Relaxed structures from a DFT study of these cases:
- an O vacancy with added H near the interface of nitrided SiO2 on the polar faces of 4H-SiC
- an O vacancy near the interface of nitrided SiO2 on the polar faces of 4H-SiC

They can include metastable forms and reference structures, such as a clean host or a free molecule. Learned potentials proposed many of the starting structures, and made any amorphous part.

A periodic cell (C83H4N13O61Si122, net moment 1 μB), relaxed in r2SCAN:
283
Lattice="11.0972 0 0 -0.4268 11.089 0 -0.4669 -0.38 26.8402" pbc="T T T"
H 6.993 6.558 0.106
C 5.92 6.346 0.227
C 8.006 0.715 0.54
C 2.03 2.053 0.711
C 3.266 7.291 0.699
C 0.248 7.968 0.7
C 10.138 2.961 0.786
N 5.446 9.548 0.834
N 5.025 1.373 0.914
N 7.113 3.615 0.922
C 1.225 5.059 0.858
N 8.467 8.875 0.889
N 2.479 10.255 0.943
N 10.591 11.007 0.901
N 4.144 4.235 0.956
N 9.299 5.851 1.016
Si 5.04 7.813 1.188
Si 7.135 10.023 1.249
Si 9.752 1.154 1.302
Si 6.702 1.909 1.335
Si 5.799 4.755 1.279
Si 2.016 8.561 1.342
Si 10.119 9.339 1.305
Si 4.175 10.747 1.347
Si 1.611 0.337 1.369
Si 3.752 2.564 1.358
Si 0.774 3.337 1.42
Si 8.793 4.158 1.423
Si 2.942 5.505 1.421
Si -0.111 6.266 1.477
Si 8.25 7.208 1.5
C 5.043 7.767 3.141
C 9.713 1.147 3.207
C 6.739 1.871 3.224
C 5.89 4.866 3.195
C 2.031 8.505 3.234
C 10.177 9.26 3.221
C 7.161 10.041 3.177
C 4.18 10.736 3.237
C 1.616 0.388 3.256
C 3.738 2.591 3.252
C 0.769 3.342 3.287
C 8.856 4.103 3.285
C 2.909 5.565 3.286
C -0.079 6.3 3.326
C 8.055 7.088 3.334
Si 6.73 8.309 3.844
Si 3.758 9.004 3.839
Si 8.872 10.499 3.843
Si 6.308 0.153 3.867
Si 3.325 0.872 3.89
Si 0.33 1.613 3.883
Si 8.434 2.366 3.878
Si 5.458 3.117 3.853
Si 2.48 3.833 3.906
Si 10.575 4.573 3.919
Si 7.581 5.347 3.891
Si 4.62 6.071 3.865
Si 1.631 6.793 3.91
Si 9.754 7.561 3.934
Si 0.767 9.753 3.885
C 6.306 0.151 5.77
C 3.323 0.88 5.784
C 0.329 1.616 5.775
C 8.44 2.363 5.772
C 5.462 3.115 5.756
C 2.473 3.842 5.79
C 10.575 4.58 5.798
C 7.581 5.336 5.78
C 4.613 6.071 5.766
C 1.621 6.799 5.799
C 9.733 7.553 5.812
C 6.723 8.295 5.758
C 3.748 9.008 5.756
C 0.763 9.748 5.779
C 8.867 10.49 5.752
Si 1.613 0.382 6.398
Si 9.717 1.121 6.389
Si 6.732 1.876 6.399
Si 3.759 2.612 6.396
Si 0.762 3.345 6.404
Si 8.857 4.097 6.395
Si 5.88 4.837 6.405
Si 2.909 5.571 6.404
Si -0.093 6.313 6.416
Si 8.009 7.062 6.405
Si 5.026 7.79 6.404
Si 2.044 8.521 6.417
Si 10.152 9.273 6.418
Si 7.156 10.009 6.397
Si 4.173 10.735 6.403
C 1.609 0.376 8.28
C 9.713 1.116 8.27
C 6.728 1.874 8.294
C 3.759 2.613 8.28
C 0.76 3.347 8.287
C 8.849 4.1 8.271
C 5.871 4.832 8.299
C 2.905 5.571 8.288
C -0.106 6.316 8.292
C 8.005 7.054 8.303
C 5.016 7.784 8.301
C 2.033 8.52 8.318
C 10.145 9.274 8.31
C 7.15 10.004 8.295
C 4.164 10.734 8.303
Si -0.093 -0.093 8.936
Si 8.007 0.64 8.927
Si 5.02 1.374 8.932
Si 2.059 2.09 8.885
Si 10.115 2.85 8.864
Si 7.152 3.603 8.929
Si 4.169 4.336 8.942
Si 1.19 5.104 8.892
Si 9.29 5.815 8.929
Si 6.295 6.556 8.938
Si 8.435 8.782 8.936
Si 5.443 9.502 8.941
Si 3.313 7.287 8.954
Si 0.317 8.032 8.952
Si 2.454 10.244 8.953
C 2.063 2.078 10.749
C 10.103 2.847 10.716
C -0.092 -0.087 10.843
C 8.005 0.643 10.828
C 5.01 1.373 10.832
C 7.155 3.606 10.827
C 1.184 5.115 10.756
C 9.288 5.81 10.835
C 6.291 6.553 10.838
C 8.431 8.788 10.832
C 5.431 9.492 10.845
C 4.164 4.337 10.855
C 3.297 7.279 10.866
C 0.298 8.027 10.863
C 2.441 10.236 10.868
Si 0.749 3.343 11.157
Si 9.725 1.154 11.439
Si 6.716 1.881 11.442
Si 8.881 4.074 11.442
Si 8.005 7.057 11.439
Si 1.607 0.403 11.506
Si 3.722 2.608 11.464
Si 5.88 4.83 11.479
Si 2.862 5.549 11.496
Si -0.105 6.286 11.493
Si 5.002 7.76 11.497
Si 2.001 8.503 11.496
Si 10.134 9.289 11.48
Si 7.136 10.008 11.455
Si 4.156 10.732 11.466
C 0.746 3.336 12.883
C 9.737 1.18 13.34
C 6.696 1.891 13.313
C 8.007 7.066 13.305
C 7.122 10.018 13.344
C 3.701 2.617 13.376
C 8.911 4.06 13.368
C 5.913 4.838 13.395
C 2.837 5.511 13.441
C 4.978 7.731 13.425
C 1.976 8.49 13.386
C 10.122 9.318 13.393
C 4.147 10.716 13.361
C 1.603 0.422 13.502
C -0.121 6.261 13.453
Si 0.37 1.846 13.907
Si 8.417 2.366 13.934
Si 2.225 3.742 13.899
Si -0.364 4.391 13.911
Si 7.666 5.34 13.931
Si 3.69 8.988 13.948
Si 8.815 10.562 13.95
Si 6.266 0.167 13.95
Si 3.345 0.894 14.014
Si 5.434 3.135 13.996
Si 9.68 7.591 13.971
Si 6.709 8.274 13.977
Si 4.565 5.971 14.067
Si 1.571 6.735 14.101
Si 0.724 9.75 14.084
C 0.746 3.307 15.205
H 6.72 8.272 15.458
O 3.648 0.975 15.641
O 8.398 2.195 15.576
O 7.926 5.472 15.551
O 3.481 8.939 15.574
O 8.566 10.744 15.588
N 6.31 0.414 15.696
O 4.574 5.689 15.712
N 9.485 7.791 15.685
N 5.388 3.11 15.76
N 0.728 9.432 15.837
N 1.615 6.793 15.888
Si 7.931 0.756 16.201
Si 5.067 1.471 16.302
H 0.732 3.282 16.294
Si 2.123 8.434 16.312
Si 8.964 6.333 16.448
Si 5.022 4.498 16.747
O 10.335 5.452 16.696
Si 10.456 8.793 16.717
Si 0.576 6.264 17.203
O -0.005 7.694 17.744
O 7.915 0.856 17.782
O 3.906 3.932 17.829
O 6.129 5.151 17.752
O 8.222 6.754 17.795
O 2.565 8.395 17.845
O 9.74 9.708 17.849
O 4.915 1.525 17.92
Si 6.87 6.335 18.567
O 1.053 5.652 18.654
O 5.934 7.654 18.7
Si 3.984 2.59 18.753
O 0.248 0.67 18.854
O 2.506 1.972 18.947
Si 9.978 10.487 19.244
Si 7.584 0.373 19.279
O 6 10.319 19.321
Si 2.426 8.837 19.378
O 2.032 10.405 19.367
Si 1.704 0.738 19.569
Si 5.501 8.818 19.746
O 8.967 -0.234 19.823
O 7.409 5.821 19.998
O 3.91 8.763 20.006
O 7.338 1.719 20.135
Si 0.616 6.371 20.084
O 1.378 7.831 20.119
O 4.588 2.816 20.227
O 10.075 6.224 20.311
O -0.404 9.825 20.58
O 8.882 3.845 20.901
Si 8.724 5.478 20.883
O 6.187 8.418 21.143
O 1.426 0.866 21.176
Si 7.86 2.663 21.358
O 1.202 5.624 21.403
Si 5.079 2.622 21.752
Si 0.208 10.684 21.839
O 6.507 3.376 21.927
O 5.384 1.078 22.162
O 7.684 10.222 22.237
O 8.352 5.923 22.397
O 8.551 1.726 22.487
Si 6.559 9.11 22.536
O 10.537 0.074 22.793
O 3.94 3.149 22.753
O 1.262 9.903 22.795
Si 8.964 0.25 23.019
Si 1.281 5.769 23.005
O 5.293 9.817 23.238
O 2.347 6.899 23.441
Si 5.263 0.238 23.542
O 7.079 7.973 23.509
O 1.772 4.355 23.588
O -0.114 6.157 23.718
Si 7.63 6.491 23.718
O 3.709 0.212 23.907
Si 3.129 3.633 24.055
Si 2.022 10.341 24.167
O 6.473 5.536 24.335
O 8.626 -0.017 24.596
O 4.579 7.26 24.714
O 6.147 0.866 24.769
Si 2.984 7.505 24.788
O 4.102 4.612 24.875
O 8.7 6.689 24.896
O 2.563 9.037 24.928
O 2.619 2.462 25.038
O 1.467 0.09 25.134
Si 10.159 6.091 25.111
O -0.062 2.165 25.203
Si 5.132 5.803 25.213
O 8.279 2.368 25.327
O 9.957 4.497 25.435
Si 7.608 0.868 25.508
Si 1.398 1.617 25.68
Si 9.733 2.931 25.806
O 2.519 6.681 26.12
O -0.206 7.154 26.134
H 0.803 4.691 26.608

A periodic cell (C83H4N13O61Si122, net moment 1 μB), relaxed in r2SCAN:
283
Lattice="11.0972 0 0 -0.4268 11.089 0 -0.4669 -0.38 26.8402" pbc="T T T"
C 7.992 0.711 0.543
C 2.031 2.056 0.715
C 3.313 7.295 0.715
C 0.243 7.953 0.695
C 10.138 2.946 0.792
N 5.014 1.385 0.92
N 7.108 3.621 0.95
C 1.227 5.061 0.864
C 6.329 6.572 0.903
N 8.391 8.803 0.876
N 5.416 9.572 0.873
N 2.462 10.255 0.946
N 10.556 10.978 0.896
N 4.197 4.291 0.954
N 9.266 5.833 0.993
Si 9.738 1.142 1.306
Si 6.69 1.915 1.344
Si 5.037 7.867 1.315
Si 2.014 8.557 1.344
Si 10.063 9.296 1.287
Si 7.115 10.018 1.253
Si 1.587 0.327 1.368
Si 3.765 2.597 1.354
Si 0.773 3.336 1.424
Si 8.788 4.145 1.423
Si 5.851 4.802 1.373
Si 2.957 5.521 1.426
Si 8.058 7.09 1.36
Si 4.15 10.766 1.365
Si -0.143 6.256 1.469
C 9.692 1.141 3.21
C 6.719 1.869 3.235
C 4.992 7.797 3.229
C 2.004 8.506 3.238
C 10.137 9.246 3.204
C 7.139 10.038 3.183
C 1.587 0.384 3.254
C 3.719 2.602 3.252
C 0.753 3.34 3.29
C 8.839 4.097 3.29
C 5.863 4.843 3.272
C 2.891 5.571 3.294
C -0.109 6.293 3.317
C 7.991 7.068 3.261
C 4.15 10.745 3.252
Si 8.847 10.494 3.841
Si 6.286 0.151 3.875
Si 3.296 0.881 3.891
Si 0.308 1.612 3.884
Si 8.415 2.363 3.883
Si 5.434 3.105 3.883
Si 2.461 3.837 3.91
Si 10.555 4.568 3.919
Si 7.562 5.341 3.904
Si 4.593 6.073 3.901
Si 1.602 6.794 3.909
Si 9.699 7.546 3.897
Si 6.71 8.306 3.859
Si 3.715 9.023 3.879
Si 0.73 9.745 3.875
C 6.283 0.146 5.778
C 3.297 0.882 5.786
C 0.307 1.614 5.776
C 8.419 2.359 5.778
C 5.439 3.104 5.778
C 2.454 3.841 5.795
C 10.555 4.576 5.798
C 7.563 5.333 5.791
C 4.588 6.07 5.79
C 1.595 6.798 5.799
C 9.695 7.544 5.787
C 6.705 8.29 5.769
C 3.716 9.015 5.782
C 0.733 9.743 5.773
C 8.844 10.487 5.75
Si 1.588 0.378 6.396
Si 9.696 1.117 6.389
Si 6.713 1.869 6.409
Si 3.735 2.609 6.406
Si 0.742 3.342 6.405
Si 8.839 4.092 6.4
Si 5.859 4.832 6.415
Si 2.883 5.57 6.413
Si -0.121 6.311 6.407
Si 7.986 7.056 6.412
Si 5.002 7.792 6.414
Si 2.013 8.521 6.423
Si 10.123 9.265 6.407
Si 7.136 10.006 6.402
Si 4.148 10.739 6.413
C 1.59 0.372 8.278
C 9.695 1.111 8.271
C 6.712 1.87 8.302
C 3.739 2.611 8.287
C 0.742 3.344 8.288
C 8.833 4.096 8.275
C 5.854 4.828 8.306
C 2.884 5.569 8.293
C -0.128 6.315 8.286
C 7.987 7.051 8.308
C 4.999 7.784 8.308
C 2.01 8.518 8.322
C 10.124 9.266 8.303
C 7.133 10.002 8.298
C 4.146 10.735 8.31
Si -0.112 -0.099 8.932
Si 7.991 0.636 8.931
Si 5.003 1.374 8.937
Si 2.04 2.086 8.886
Si 10.098 2.845 8.865
Si 7.137 3.6 8.933
Si 4.15 4.334 8.945
Si 1.169 5.102 8.89
Si 9.273 5.811 8.931
Si 6.278 6.553 8.942
Si 8.417 8.778 8.937
Si 5.426 9.502 8.944
Si 3.294 7.286 8.956
Si 0.296 8.028 8.951
Si 2.435 10.242 8.953
C 2.048 2.075 10.749
C 10.09 2.842 10.717
C -0.106 -0.091 10.84
C 7.992 0.639 10.83
C 4.997 1.372 10.834
C 7.142 3.603 10.83
C 1.169 5.113 10.754
C 9.275 5.807 10.836
C 6.279 6.551 10.84
C 8.419 8.784 10.834
C 5.418 9.49 10.846
C 4.151 4.335 10.856
C 3.284 7.277 10.865
C 0.283 8.024 10.862
C 2.427 10.235 10.867
Si 0.736 3.341 11.156
Si 9.713 1.15 11.439
Si 6.704 1.879 11.443
Si 8.869 4.07 11.442
Si 7.994 7.053 11.441
Si 1.593 0.4 11.503
Si 3.709 2.606 11.463
Si 5.869 4.828 11.48
Si 2.849 5.547 11.493
Si -0.118 6.282 11.492
Si 4.99 7.758 11.496
Si 1.988 8.501 11.492
Si 10.122 9.286 11.48
Si 7.124 10.005 11.456
Si 4.144 10.731 11.463
C 0.737 3.334 12.882
C 9.728 1.176 13.34
C 6.688 1.888 13.313
C 8 7.063 13.307
C 7.115 10.014 13.344
C 3.692 2.616 13.374
C 8.903 4.056 13.366
C 5.906 4.836 13.396
C 2.829 5.508 13.436
C 4.971 7.728 13.422
C 1.969 8.49 13.38
C 10.114 9.316 13.393
C 4.14 10.716 13.355
C 1.594 0.42 13.497
C -0.127 6.258 13.45
Si 6.259 0.163 13.946
Si 0.361 1.843 13.905
Si 8.409 2.362 13.934
Si 2.216 3.74 13.897
Si -0.371 4.388 13.91
Si 7.662 5.336 13.932
Si 3.685 8.988 13.938
Si 3.336 0.892 14.006
Si 5.426 3.132 13.993
Si 9.676 7.588 13.969
Si 6.701 8.27 13.977
Si 8.808 10.558 13.951
Si 4.556 5.967 14.064
Si 1.568 6.736 14.089
Si 0.719 9.748 14.08
C 0.739 3.304 15.204
H 6.713 8.266 15.459
O 3.64 0.971 15.631
O 8.391 2.192 15.575
O 7.937 5.463 15.551
O 3.485 8.947 15.563
O 8.56 10.74 15.59
N 6.306 0.407 15.691
O 4.566 5.684 15.708
N 9.494 7.784 15.684
N 5.384 3.104 15.756
N 0.733 9.431 15.832
N 1.628 6.797 15.871
Si 7.925 0.753 16.201
Si 5.061 1.462 16.288
H 0.724 3.278 16.293
Si 2.131 8.438 16.303
Si 8.976 6.325 16.445
Si 5.019 4.494 16.742
O 10.35 5.448 16.7
Si -0.629 8.784 16.714
Si 0.601 6.258 17.184
O 6.122 5.159 17.746
O 0.02 7.686 17.735
O 7.911 0.86 17.783
O 3.909 3.92 17.824
O 8.225 6.755 17.783
O 2.591 8.404 17.83
O 9.755 9.694 17.85
O 4.9 1.499 17.902
O 1.134 5.651 18.615
Si 6.873 6.34 18.556
Si 3.983 2.571 18.733
O 5.949 7.666 18.704
O 0.257 0.66 18.86
O 2.5 1.977 18.956
Si 9.993 10.472 19.244
Si 7.604 0.379 19.286
O 6.014 10.331 19.335
Si 2.454 8.844 19.364
O 2.051 10.409 19.359
Si 1.712 0.732 19.576
O 8.982 -0.246 19.814
Si 5.521 8.828 19.753
O 7.426 5.825 19.983
Si 0.666 6.367 20.036
O 3.93 8.771 20.007
O 7.382 1.73 20.144
O 1.411 7.831 20.099
O 4.632 2.767 20.189
O 10.125 6.198 20.166
O -0.391 9.808 20.582
Si 8.785 5.512 20.812
O 8.877 3.88 20.919
O 1.438 0.845 21.184
O 6.206 8.429 21.154
Si 7.871 2.685 21.371
O 1.204 5.638 21.384
Si 5.085 2.534 21.714
Si 0.216 10.665 21.847
O 6.483 3.341 21.937
O 5.44 1.001 22.126
O 7.647 10.32 22.202
O 8.567 6.106 22.294
H 4.646 5.784 22.414
O 8.596 1.78 22.506
Si 6.595 9.149 22.529
O 3.868 2.959 22.672
O 10.539 0.061 22.79
O 1.262 9.881 22.811
Si 8.972 0.287 23.018
Si 1.285 5.734 22.989
O 5.315 9.782 23.277
Si 5.282 0.21 23.534
O 1.771 4.292 23.506
O 2.338 6.855 23.478
O 7.226 8.056 23.488
Si 7.776 6.563 23.614
O -0.097 6.108 23.724
Si 5.011 5.766 23.839
O 3.722 0.206 23.875
Si 3.122 3.555 23.968
O 6.593 5.532 23.986
Si 2.052 10.32 24.167
O 4.631 7.194 24.546
O 8.627 -0.011 24.589
O 4.192 4.588 24.616
O 6.147 0.865 24.76
Si 3.052 7.48 24.784
O 8.729 6.648 24.892
O 2.639 9.021 24.911
O 1.51 0.076 25.145
O 2.626 2.476 25.056
Si 10.187 6.053 25.119
O -0.061 2.124 25.206
O 8.277 2.361 25.338
O 9.986 4.464 25.444
Si 7.603 0.863 25.509
Si 1.409 1.604 25.686
Si 9.739 2.904 25.813
O 2.629 6.693 26.136
O -0.176 7.122 26.132
H 0.81 4.681 26.614

A periodic cell (C83H4N13O61Si122, net moment 1 μB), relaxed in r2SCAN:
283
Lattice="11.0972 0 0 -0.4268 11.089 0 -0.4669 -0.38 26.8402" pbc="T T T"
C 7.984 0.71 0.553
C 2.03 2.063 0.713
C 3.301 7.292 0.719
C 0.199 7.953 0.687
C 10.131 2.942 0.806
C 6.331 6.574 0.85
N 5.008 1.387 0.928
C 1.217 5.067 0.872
N 8.375 8.798 0.896
N 5.407 9.569 0.887
N 2.453 10.256 0.947
N 10.545 10.977 0.906
N 7.097 3.629 0.968
N 4.198 4.302 0.969
N 9.245 5.833 1.007
Si 9.73 1.14 1.319
Si 5.032 7.862 1.336
Si 1.997 8.555 1.33
Si 10.045 9.297 1.306
Si 7.103 10.017 1.268
Si 1.58 0.33 1.37
Si 6.681 1.917 1.355
Si 3.762 2.602 1.363
Si 0.767 3.338 1.428
Si 8.78 4.144 1.437
Si 5.849 4.813 1.427
Si 2.946 5.524 1.438
Si 8.04 7.088 1.413
Si 4.141 10.765 1.372
Si -0.16 6.257 1.472
C 9.684 1.141 3.221
C 6.712 1.87 3.246
C 4.983 7.797 3.238
C 1.992 8.506 3.232
C 10.127 9.248 3.219
C 7.13 10.039 3.196
C 1.58 0.388 3.257
C 3.714 2.604 3.26
C 0.748 3.342 3.296
C 8.833 4.098 3.303
C 5.857 4.843 3.3
C 2.884 5.572 3.305
C -0.118 6.296 3.322
C 7.988 7.07 3.291
C 4.142 10.746 3.259
Si 6.277 0.152 3.885
Si 3.289 0.883 3.897
Si 0.301 1.613 3.89
Si 8.409 2.363 3.895
Si 5.428 3.106 3.9
Si 2.455 3.838 3.919
Si 10.549 4.57 3.927
Si 7.558 5.341 3.926
Si 4.584 6.076 3.917
Si 1.592 6.796 3.913
Si 9.693 7.548 3.915
Si 6.7 8.308 3.876
Si 3.705 9.021 3.882
Si 0.723 9.747 3.879
Si 8.839 10.496 3.855
C 6.278 0.147 5.787
C 3.292 0.884 5.792
C 0.302 1.616 5.782
C 8.414 2.36 5.788
C 5.434 3.104 5.791
C 2.449 3.843 5.802
C 10.551 4.577 5.806
C 7.56 5.333 5.808
C 4.582 6.071 5.803
C 1.59 6.8 5.804
C 9.692 7.546 5.801
C 6.698 8.292 5.782
C 3.709 9.017 5.787
C 0.729 9.745 5.778
C 8.838 10.489 5.761
Si 1.584 0.379 6.402
Si 9.692 1.119 6.398
Si 6.709 1.869 6.419
Si 3.73 2.61 6.415
Si 0.738 3.343 6.412
Si 8.836 4.093 6.411
Si 5.855 4.833 6.426
Si 2.878 5.572 6.42
Si -0.125 6.312 6.416
Si 7.982 7.058 6.424
Si 4.996 7.794 6.423
Si 2.008 8.523 6.429
Si 10.12 9.267 6.416
Si 7.131 10.008 6.412
Si 4.142 10.74 6.419
C 1.587 0.374 8.284
C 9.693 1.113 8.279
C 6.709 1.871 8.31
C 3.736 2.612 8.294
C 0.739 3.345 8.294
C 8.831 4.097 8.284
C 5.852 4.83 8.315
C 2.88 5.571 8.3
C -0.13 6.316 8.294
C 7.985 7.053 8.318
C 4.995 7.786 8.316
C 2.007 8.519 8.327
C 10.122 9.269 8.311
C 7.13 10.004 8.307
C 4.143 10.737 8.316
Si -0.114 -0.097 8.939
Si 7.99 0.638 8.939
Si 5.001 1.375 8.944
Si 2.038 2.088 8.892
Si 10.097 2.846 8.873
Si 7.135 3.601 8.941
Si 1.167 5.103 8.896
Si 9.271 5.813 8.938
Si 6.276 6.555 8.949
Si 8.415 8.781 8.945
Si 4.148 4.335 8.952
Si 3.291 7.288 8.961
Si 0.294 8.03 8.957
Si 5.423 9.504 8.951
Si 2.433 10.244 8.958
C 10.09 2.843 10.724
C -0.106 -0.089 10.846
C 7.992 0.641 10.837
C 4.997 1.374 10.839
C 2.048 2.076 10.754
C 7.142 3.605 10.836
C 1.169 5.114 10.759
C 9.275 5.808 10.842
C 6.279 6.552 10.846
C 8.419 8.786 10.84
C 4.151 4.336 10.861
C 3.283 7.278 10.869
C 0.283 8.025 10.867
C 5.418 9.492 10.852
C 2.427 10.237 10.87
Si 0.736 3.342 11.161
Si 9.713 1.151 11.445
Si 6.704 1.88 11.448
Si 8.869 4.071 11.447
Si 7.994 7.055 11.446
Si 1.593 0.402 11.508
Si 3.708 2.608 11.468
Si 5.869 4.829 11.486
Si 2.849 5.548 11.496
Si -0.117 6.284 11.496
Si 4.99 7.759 11.5
Si 1.989 8.504 11.494
Si 10.122 9.288 11.485
Si 7.124 10.006 11.462
Si 4.144 10.734 11.467
C 0.738 3.335 12.886
C 9.73 1.177 13.346
C 6.689 1.89 13.318
C 8.003 7.064 13.312
C 7.117 10.014 13.35
C 3.693 2.618 13.377
C 8.905 4.056 13.369
C 5.909 4.838 13.402
C 2.83 5.51 13.434
C 4.973 7.729 13.424
C 1.973 8.493 13.38
C 10.117 9.319 13.396
C 4.142 10.719 13.357
C 1.595 0.423 13.499
C -0.123 6.26 13.453
Si 0.363 1.845 13.91
Si 8.41 2.364 13.939
Si 2.218 3.743 13.9
Si -0.369 4.39 13.913
Si 7.666 5.337 13.936
Si 3.69 8.991 13.937
Si 6.261 0.164 13.951
Si 3.337 0.893 14.009
Si 5.427 3.132 13.996
Si 9.681 7.59 13.968
Si 6.703 8.27 13.982
Si 8.81 10.559 13.957
Si 4.556 5.968 14.063
Si 1.573 6.741 14.088
Si 0.723 9.751 14.08
C 0.741 3.307 15.208
H 6.715 8.264 15.463
O 3.639 0.97 15.634
O 8.391 2.194 15.581
O 7.955 5.46 15.552
O 3.496 8.953 15.562
O 8.561 10.742 15.595
N 6.307 0.408 15.696
O 4.552 5.68 15.705
N 9.511 7.784 15.682
N 5.381 3.103 15.758
N 0.745 9.437 15.831
N 1.643 6.805 15.866
Si 7.926 0.755 16.207
Si 5.06 1.46 16.291
H 0.727 3.281 16.297
Si 2.144 8.447 16.303
Si 8.991 6.329 16.444
Si 5.012 4.493 16.738
O 10.364 5.453 16.709
Si -0.612 8.782 16.71
Si 0.624 6.26 17.177
O 6.12 5.173 17.721
O 0.045 7.688 17.731
O 7.915 0.863 17.788
O 3.915 3.919 17.832
O 8.222 6.778 17.764
O 2.611 8.43 17.83
O 9.77 9.692 17.843
O 4.899 1.495 17.904
Si 6.872 6.349 18.531
O 1.191 5.657 18.595
Si 3.997 2.572 18.744
O 5.955 7.674 18.709
O 0.281 0.651 18.856
O 2.514 1.987 18.988
Si 10.014 10.464 19.237
Si 7.624 0.378 19.293
O 6.027 10.337 19.344
Si 2.477 8.853 19.368
O 2.08 10.42 19.386
Si 1.725 0.735 19.592
O 9.002 -0.258 19.804
Si 5.539 8.834 19.764
O 7.433 5.803 19.939
O 10.148 6.182 20.045
Si 0.687 6.372 20.005
O 3.949 8.771 20.02
O 1.435 7.832 20.09
O 7.419 1.725 20.158
O 4.671 2.768 20.187
O -0.375 9.796 20.575
Si 8.82 5.519 20.725
O 8.9 3.895 20.896
O 1.426 0.845 21.196
O 6.238 8.444 21.164
Si 7.905 2.699 21.37
O 1.16 5.66 21.386
Si 5.108 2.538 21.718
Si 0.214 10.652 21.847
O 6.513 3.324 21.947
O 5.431 0.999 22.141
O 8.664 6.204 22.172
O 7.587 10.444 22.167
O 8.667 1.839 22.518
Si 6.629 9.203 22.52
O 3.877 2.984 22.652
O 10.528 0.025 22.79
O 1.262 9.873 22.812
Si 8.976 0.327 23.017
Si 1.257 5.749 22.992
O 5.334 9.77 23.298
O 6.396 5.731 23.419
Si 7.759 6.614 23.421
Si 5.283 0.199 23.544
O 1.744 4.296 23.483
O 2.348 6.841 23.466
O 7.415 8.179 23.453
O -0.121 6.122 23.743
O 3.724 0.181 23.886
Si 3.105 3.574 23.931
Si 2.045 10.307 24.173
O 8.622 0.006 24.582
O 4.161 4.618 24.57
Si 5.316 5.743 24.629
O 4.63 7.234 24.634
O 6.138 0.864 24.772
O 8.572 6.418 24.794
Si 3.032 7.461 24.787
O 2.603 8.998 24.919
O 2.614 2.491 25.026
O 1.513 0.079 25.146
Si 10.096 6.024 25.1
O -0.075 2.101 25.212
O 8.261 2.365 25.355
Si 7.595 0.861 25.518
O 10.008 4.44 25.469
Si 1.411 1.611 25.678
Si 9.734 2.887 25.827
O 2.589 6.667 26.138
O -0.335 7.142 26.113
H 0.801 4.694 26.622
H 5.927 6.104 26.57
